Computed values

When the reaction PH3(g) + H* → PH2* + H2(g) (exchange with a surface group; the molecule's H atom bonds to the surface group's H atom, and the rest of the molecule stays on the surface) at a surface P atom on H-covered GaP(001)-2×2 (one H on each dimer, 1.18 nm² cell) is calculated with transition-state theory on r²SCAN+rVV10 (remark: not checked against measurements), the log₁₀ of the rate of crossing the barrier from the gas, per free site, in s⁻¹, at p = 1 Torr and T = 400 °C is -10.0, the log₁₀ of the rate of crossing the barrier from the gas, per free site, in s⁻¹, at p = 1 Torr and T = 550 °C is -7.7, the log₁₀ of the rate of crossing the barrier from the gas, per free site, in s⁻¹, at p = 1 Torr and T = 700 °C is -6.1, the log10 of the rate coefficient in s⁻¹ for crossing the barrier out of the adsorbed state at 400 °C is -2.7, the log10 of the rate coefficient in s⁻¹ for crossing the barrier out of the adsorbed state at 550 °C is -0.1 and the log10 of the rate coefficient in s⁻¹ for crossing the barrier out of the adsorbed state at 700 °C is 1.6. We ran DD-r²SCAN + one-dimensional multiphonon theory with HSE06 coupling on a Fe_Si center in beta-silicon nitride (spin magnetic moments of 4 and 5 μB in charge states 0 and -1, respectively) (remark: the spin is unsure; may be a broken-symmetry spin state; from an extrapolated curve; near or past the s-wave limit, so it only shows fast capture; such values missed their lab check badly, and real capture can be far faster) and found that its direct non-radiative multiphonon capture cross-section for holes at 300 K, defect initially in charge state -1 is 2.6e-14 cm².